DFT results

Formula, Symmetry, System, Functional, Remark, Result
C12H8O14Sr2, P-1, free holes, r²SCAN with spin–orbit coupling, -, Seebeck coefficient at 900 K (doping 1e+18 per cm³) 730 μV/K; Seebeck coefficient at 900 K (doping 1e+19 per cm³) 532 μV/K; Seebeck coefficient at 900 K (doping 1e+20 per cm³) 333 μV/K; Seebeck coefficient at 900 K (doping 1e+21 per cm³) 131 μV/K
BiScO4, P2/c, electrons, HSE06 with spin–orbit coupling, -, Seebeck coefficient at 900 K (doping 1e+18 per cm³) -566 μV/K; Seebeck coefficient at 900 K (doping 1e+19 per cm³) -370 μV/K; Seebeck coefficient at 900 K (doping 1e+20 per cm³) -197 μV/K; Seebeck coefficient at 900 K (doping 1e+21 per cm³) -91 μV/K
PbSr2, Pnma, n-type carriers, HSE06 with spin–orbit coupling, -, Seebeck coefficient at 900 K (doping 1e+18 per cm³) -137 μV/K; Seebeck coefficient at 900 K (doping 1e+19 per cm³) -181 μV/K; Seebeck coefficient at 900 K (doping 1e+20 per cm³) -184 μV/K
CuN2P, I-42d, free holes, r²SCAN with spin–orbit coupling, -, Seebeck coefficient at 900 K (doping 1e+18 per cm³) 904 μV/K; Seebeck coefficient at 900 K (doping 1e+19 per cm³) 705 μV/K; Seebeck coefficient at 900 K (doping 1e+20 per cm³) 507 μV/K; Seebeck coefficient at 900 K (doping 1e+21 per cm³) 309 μV/K
FeOCl-type BrNTi, -, n-type carriers, HSE06 with spin–orbit coupling, -, Seebeck coefficient at 900 K (doping 1e+18 per cm³) -582 μV/K; Seebeck coefficient at 900 K (doping 1e+19 per cm³) -384 μV/K; Seebeck coefficient at 900 K (doping 1e+20 per cm³) -187 μV/K; Seebeck coefficient at 900 K (doping 1e+21 per cm³) -39 μV/K
CuAl3As2Se2, P-4m2, electrons, HSE06 with spin–orbit coupling, -, Seebeck coefficient at 900 K (doping 1e+18 per cm³) -631 μV/K; Seebeck coefficient at 900 K (doping 1e+19 per cm³) -434 μV/K; Seebeck coefficient at 900 K (doping 1e+20 per cm³) -243 μV/K; Seebeck coefficient at 900 K (doping 1e+21 per cm³) -97 μV/K
TlSn2Br5, I4/mcm, holes, HSE06 with spin–orbit coupling, -, Seebeck coefficient at 900 K (doping 1e+18 per cm³) 771 μV/K; Seebeck coefficient at 900 K (doping 1e+19 per cm³) 572 μV/K; Seebeck coefficient at 900 K (doping 1e+20 per cm³) 374 μV/K; Seebeck coefficient at 900 K (doping 1e+21 per cm³) 179 μV/K
KPrS2, R-3m, n-type carriers, r²SCAN with spin–orbit coupling, -, Seebeck coefficient at 900 K (doping 1e+18 per cm³) -683 μV/K; Seebeck coefficient at 900 K (doping 1e+19 per cm³) -485 μV/K; Seebeck coefficient at 900 K (doping 1e+20 per cm³) -290 μV/K; Seebeck coefficient at 900 K (doping 1e+21 per cm³) -120 μV/K
johachidolite AlB3CaO7, -, n-type carriers, HSE06 with spin–orbit coupling, -, Seebeck coefficient at 900 K (doping 1e+18 per cm³) -623 μV/K; Seebeck coefficient at 900 K (doping 1e+19 per cm³) -426 μV/K; Seebeck coefficient at 900 K (doping 1e+20 per cm³) -236 μV/K; Seebeck coefficient at 900 K (doping 1e+21 per cm³) -94 μV/K
triclinic Ag2Mo2O7, -, n-type carriers, r²SCAN with spin–orbit coupling, -, Seebeck coefficient at 900 K (doping 1e+18 per cm³) -782 μV/K; Seebeck coefficient at 900 K (doping 1e+19 per cm³) -584 μV/K; Seebeck coefficient at 900 K (doping 1e+20 per cm³) -386 μV/K; Seebeck coefficient at 900 K (doping 1e+21 per cm³) -189 μV/K
ClLuO4W, P-1, free holes, HSE06 with spin–orbit coupling, -, Seebeck coefficient at 900 K (doping 1e+18 per cm³) 766 μV/K; Seebeck coefficient at 900 K (doping 1e+19 per cm³) 568 μV/K; Seebeck coefficient at 900 K (doping 1e+20 per cm³) 369 μV/K; Seebeck coefficient at 900 K (doping 1e+21 per cm³) 164 μV/K
Ca5Ta4O15, P-3c1, electrons, HSE06 with spin–orbit coupling, -, Seebeck coefficient at 900 K (doping 1e+18 per cm³) -757 μV/K; Seebeck coefficient at 900 K (doping 1e+19 per cm³) -559 μV/K; Seebeck coefficient at 900 K (doping 1e+20 per cm³) -364 μV/K; Seebeck coefficient at 900 K (doping 1e+21 per cm³) -187 μV/K
AlB4H16K, Fddd, free holes, HSE06 with spin–orbit coupling, -, Seebeck coefficient at 900 K (doping 1e+18 per cm³) 831 μV/K; Seebeck coefficient at 900 K (doping 1e+19 per cm³) 632 μV/K; Seebeck coefficient at 900 K (doping 1e+20 per cm³) 434 μV/K; Seebeck coefficient at 900 K (doping 1e+21 per cm³) 239 μV/K
CdV2O6, C2/m, holes, HSE06 with spin–orbit coupling, -, Seebeck coefficient at 900 K (doping 1e+18 per cm³) 873 μV/K; Seebeck coefficient at 900 K (doping 1e+19 per cm³) 674 μV/K; Seebeck coefficient at 900 K (doping 1e+20 per cm³) 476 μV/K; Seebeck coefficient at 900 K (doping 1e+21 per cm³) 277 μV/K
black As, -, free holes, r²SCAN with spin–orbit coupling, "The undoped crystal's own electrons and holes change the coefficient by 10 μV/K or more up to 10¹⁹ per cm³ at 300 K, up to 10¹⁹ at 600 K and up to 10²⁰ at 900 K, and the second set's often at heavier doping and lower temperature too. Those values, of which some even have their sign reversed, hang on the gap, and on giving electrons and holes the same relaxation time. r2SCAN usually makes a gap too narrow. HSE06 gives these bands a gap of 0.28 eV", Seebeck coefficient at 900 K (doping 1e+18 per cm³) -52 μV/K; Seebeck coefficient at 900 K (doping 1e+19 per cm³) -11 μV/K; Seebeck coefficient at 900 K (doping 1e+20 per cm³) 158 μV/K; Seebeck coefficient at 900 K (doping 1e+21 per cm³) 97 μV/K
filled skutterudite CeFe4P12, Im-3, n-type carriers, r²SCAN with spin–orbit coupling, "The undoped crystal's own electrons and holes change the coefficient by 10 μV/K or more up to 10¹⁸ per cm³ at 300 K, up to 10²⁰ at 600 K and up to 10²¹ at 900 K, and the second set's often at heavier doping and lower temperature too. Those values, of which some even have their sign reversed, hang on the gap, and on giving electrons and holes the same relaxation time. r2SCAN usually makes a gap too narrow; The electrons are so heavy that they may hop rather than move in bands, which the calculation assumes", Seebeck coefficient at 900 K (doping 1e+18 per cm³) 310 μV/K; Seebeck coefficient at 900 K (doping 1e+19 per cm³) 315 μV/K; Seebeck coefficient at 900 K (doping 1e+20 per cm³) 346 μV/K; Seebeck coefficient at 900 K (doping 1e+21 per cm³) -32 μV/K
hexagonal BCdLiO3, -, free holes, r²SCAN with spin–orbit coupling, -, Seebeck coefficient at 900 K (doping 1e+18 per cm³) 722 μV/K; Seebeck coefficient at 900 K (doping 1e+19 per cm³) 524 μV/K; Seebeck coefficient at 900 K (doping 1e+20 per cm³) 327 μV/K; Seebeck coefficient at 900 K (doping 1e+21 per cm³) 140 μV/K
F6Sr2Zn, Cmce, free holes, r²SCAN with spin–orbit coupling, "The holes are so heavy that they may hop rather than move in bands, which the calculation assumes", Seebeck coefficient at 900 K (doping 1e+18 per cm³) 860 μV/K; Seebeck coefficient at 900 K (doping 1e+19 per cm³) 662 μV/K; Seebeck coefficient at 900 K (doping 1e+20 per cm³) 463 μV/K; Seebeck coefficient at 900 K (doping 1e+21 per cm³) 262 μV/K
BiLaO3, Pnma, free holes, r²SCAN with spin–orbit coupling, -, Seebeck coefficient at 900 K (doping 1e+18 per cm³) 676 μV/K; Seebeck coefficient at 900 K (doping 1e+19 per cm³) 478 μV/K; Seebeck coefficient at 900 K (doping 1e+20 per cm³) 283 μV/K; Seebeck coefficient at 900 K (doping 1e+21 per cm³) 113 μV/K
orthorhombic BaF2, Pnma, electrons, r²SCAN with spin–orbit coupling, -, Seebeck coefficient at 900 K (doping 1e+18 per cm³) -618 μV/K; Seebeck coefficient at 900 K (doping 1e+19 per cm³) -421 μV/K; Seebeck coefficient at 900 K (doping 1e+20 per cm³) -232 μV/K; Seebeck coefficient at 900 K (doping 1e+21 per cm³) -85 μV/K
Ni4Sb4TiZr2, I-42m, n-type carriers, HSE06 with spin–orbit coupling, -, Seebeck coefficient at 900 K (doping 1e+18 per cm³) -131 μV/K; Seebeck coefficient at 900 K (doping 1e+19 per cm³) -421 μV/K; Seebeck coefficient at 900 K (doping 1e+20 per cm³) -302 μV/K; Seebeck coefficient at 900 K (doping 1e+21 per cm³) -136 μV/K
Ca2MgO3, P-3m1, n-type carriers, r²SCAN with spin–orbit coupling, -, Seebeck coefficient at 900 K (doping 1e+18 per cm³) -703 μV/K; Seebeck coefficient at 900 K (doping 1e+19 per cm³) -505 μV/K; Seebeck coefficient at 900 K (doping 1e+20 per cm³) -309 μV/K; Seebeck coefficient at 900 K (doping 1e+21 per cm³) -133 μV/K
Cs2PaF7, C2/c, holes, HSE06 with spin–orbit coupling, "The holes are so heavy that they may hop rather than move in bands, which the calculation assumes", Seebeck coefficient at 900 K (doping 1e+18 per cm³) 813 μV/K; Seebeck coefficient at 900 K (doping 1e+19 per cm³) 615 μV/K; Seebeck coefficient at 900 K (doping 1e+20 per cm³) 416 μV/K; Seebeck coefficient at 900 K (doping 1e+21 per cm³) 216 μV/K
TaB, Cmcm, holes, r²SCAN with spin–orbit coupling, "The undoped crystal's own electrons and holes change the coefficient by 10 μV/K or more up to 10²¹ per cm³ at 300 K, up to 10²¹ at 600 K and up to 10²¹ at 900 K, and the second set's often at heavier doping and lower temperature too. Those values, of which some even have their sign reversed, hang on the overlap, and on giving electrons and holes the same relaxation time. r2SCAN can close a real gap. HSE06 gives these bands no gap", Seebeck coefficient at 900 K (doping 1e+18 per cm³) -34 μV/K; Seebeck coefficient at 900 K (doping 1e+19 per cm³) -34 μV/K; Seebeck coefficient at 900 K (doping 1e+20 per cm³) -34 μV/K; Seebeck coefficient at 900 K (doping 1e+21 per cm³) -34 μV/K
LaF3, P63/mmc, electrons, HSE06 with spin–orbit coupling, "The electrons are so heavy that they may hop rather than move in bands, which the calculation assumes", Seebeck coefficient at 900 K (doping 1e+18 per cm³) -919 μV/K
As2Ba2O2Zn3, I4/mmm, n-type carriers, r²SCAN with spin–orbit coupling, "The undoped crystal's own electrons and holes change the coefficient by 10 μV/K or more up to 10¹⁸ per cm³ at 600 K and up to 10¹⁹ at 900 K, and the second set's often at heavier doping and lower temperature too. Those values hang on the gap, and on giving electrons and holes the same relaxation time. r2SCAN usually makes a gap too narrow. HSE06 gives these bands a gap of 0.96 eV", Seebeck coefficient at 900 K (doping 1e+18 per cm³) -263 μV/K; Seebeck coefficient at 900 K (doping 1e+19 per cm³) -313 μV/K; Seebeck coefficient at 900 K (doping 1e+20 per cm³) -143 μV/K
pyrite-type P2Si, Pa-3, n-type carriers, r²SCAN with spin–orbit coupling, "The undoped crystal's own electrons and holes change the coefficient by 10 μV/K or more up to 10²¹ per cm³ at 300 K, up to 10²¹ at 600 K and up to 10²¹ at 900 K, and the second set's often at heavier doping and lower temperature too. Those values, of which some even have their sign reversed, hang on the overlap, and on giving electrons and holes the same relaxation time. r2SCAN can close a real gap. HSE06 gives these bands no gap", Seebeck coefficient at 900 K (doping 1e+18 per cm³) 14 μV/K; Seebeck coefficient at 900 K (doping 1e+19 per cm³) 14 μV/K; Seebeck coefficient at 900 K (doping 1e+20 per cm³) 13 μV/K; Seebeck coefficient at 900 K (doping 1e+21 per cm³) -9 μV/K
HgAsP, R3m, holes, r²SCAN with spin–orbit coupling, "The undoped crystal's own electrons and holes change the coefficient by 10 μV/K or more up to 10¹⁸ per cm³ at 600 K and up to 10¹⁹ at 900 K, and the second set's often at heavier doping and lower temperature too. Those values, of which some even have their sign reversed, hang on the gap, and on giving electrons and holes the same relaxation time. r2SCAN usually makes a gap too narrow. HSE06 gives these bands a gap of 0.70 eV", Seebeck coefficient at 900 K (doping 1e+18 per cm³) -84 μV/K; Seebeck coefficient at 900 K (doping 1e+19 per cm³) 193 μV/K; Seebeck coefficient at 900 K (doping 1e+20 per cm³) 240 μV/K; Seebeck coefficient at 900 K (doping 1e+21 per cm³) 80 μV/K
B10H10Li2, P6422, free holes, r²SCAN with spin–orbit coupling, "The holes are so heavy that they may hop rather than move in bands, which the calculation assumes", Seebeck coefficient at 900 K (doping 1e+18 per cm³) 901 μV/K; Seebeck coefficient at 900 K (doping 1e+19 per cm³) 703 μV/K; Seebeck coefficient at 900 K (doping 1e+20 per cm³) 504 μV/K; Seebeck coefficient at 900 K (doping 1e+21 per cm³) 304 μV/K
O5V2, C2/m, n-type carriers, r²SCAN with spin–orbit coupling, -, Seebeck coefficient at 900 K (doping 1e+18 per cm³) -779 μV/K; Seebeck coefficient at 900 K (doping 1e+19 per cm³) -581 μV/K; Seebeck coefficient at 900 K (doping 1e+20 per cm³) -383 μV/K; Seebeck coefficient at 900 K (doping 1e+21 per cm³) -188 μV/K
SrAg6F8, R-3, holes, HSE06 with spin–orbit coupling, "The holes are so heavy that they may hop rather than move in bands, which the calculation assumes", Seebeck coefficient at 900 K (doping 1e+18 per cm³) 931 μV/K; Seebeck coefficient at 900 K (doping 1e+19 per cm³) 733 μV/K; Seebeck coefficient at 900 K (doping 1e+20 per cm³) 534 μV/K; Seebeck coefficient at 900 K (doping 1e+21 per cm³) 338 μV/K
high-pressure orthorhombic FeP4, -, free holes, HSE06 with spin–orbit coupling, -, Seebeck coefficient at 900 K (doping 1e+18 per cm³) 730 μV/K; Seebeck coefficient at 900 K (doping 1e+19 per cm³) 532 μV/K; Seebeck coefficient at 900 K (doping 1e+20 per cm³) 337 μV/K; Seebeck coefficient at 900 K (doping 1e+21 per cm³) 161 μV/K